First-principles data

unsupported 6-cation-layer (010) slab cleaved from ferroelectric o-HfO2 (Pca21), P ∥ c, bare 2×1 surface cell (53 Å²), 1 Ti_Hf in the middle of the film / r²SCAN+rVV10 (remark: not checked against measurements) / average effective coordination number (ECN) of titanium atoms 5.5 / ⟨d_bond⟩ of Ti 1.946 angstrom / ⟨q_Bader⟩ of Ti 2.34 e / change in bond vectors far from the dopant atoms (mean) 0.04 angstrom
substrate-free ZrO2 film 6 cation layers thick, cut parallel to the (111) plane of the monoclinic P21/c crystal, bare, 1 Ti substituting Zr per 49 Å² of cell area, dopants in the subsurface cation layer / r²SCAN+rVV10 (remark: not checked against measurements) / average effective coordination number (ECN) of titanium atoms 5.3 / ⟨d_bond⟩ of Ti 1.973 angstrom / ⟨q_Bader⟩ of Ti 2.34 e / change in bond vectors far from the dopant atoms (mean) 0.01 angstrom